First-principles data

Within TASK, HfO<sub>2</sub> (Pmn2<sub>1</sub>) (remark: doubtful) is found to have a m<sub>e</sub>* of 1.14 mₑ. Within optB86b-vdW, rutile TiO<sub>2</sub> is found to have a computed energy band gap of 1.83 eV. Measurements on it find a band gap of 3.05 eV (rutile, 298 K).